r2SCAN+rVV10 predicts that NaCs2GeSb2 [Ibam, #72] has a dip position in the reflection spectrum of 660 nm and a reflectivity at the bottom of the spectral dip of 28 %.

r²SCAN gives AuPdO2 [P6_3/mmc, #194] a dip position in the reflection spectrum of 700 nm and a reflectivity at the bottom of the spectral dip of 24 %.

r²SCAN predicts that IrNi2Mg8 [C2/m, #12] has a dip position in the reflection spectrum of 550 nm and a reflectivity at the bottom of the spectral dip of 56 %.

r²SCAN gives Pd6YGe4 [P-6m2, #187] a dip position in the reflection spectrum of 650 nm and a reflectivity at the bottom of the spectral dip of 49 %.

r²SCAN gives Pd4Sr2Sb3As [P-4m2, #115] a dip position in the reflection spectrum of 430 nm and a reflectivity at the bottom of the spectral dip of 22 %.

r²SCAN predicts that Fe3VNb2 [P6_3/mmc, #194] has a dip position in the reflection spectrum of 440 nm and a reflectivity at the bottom of the spectral dip of 54 %.

r²SCAN gives Mg4Au2Ge [R-3m] a dip position in the reflection spectrum of 670 nm and a reflectivity at the bottom of the spectral dip of 66 %.

r²SCAN gives Fe5Ga [Cmmm] a dip position in the reflection spectrum of 390 nm and a reflectivity at the bottom of the spectral dip of 49 %.